[PBEsol] C₂SiSn in No. 160: lattice constant a = 3.322 Å, lattice constant c = 16.38 Å, density = 5.434 g/cm³, mean distance to the nearest neighbour = 1.950 Å, mean distance from Sn to its 4 nearest neighbours = 2.122 Å
[PBE] pyrargyrite Ag3SbS3 in R3c, Si substituting for Sb, 1 in 4 (remark: doubtful: it includes the strain energy of another functional's geometry): substitution energy = 0.3 eV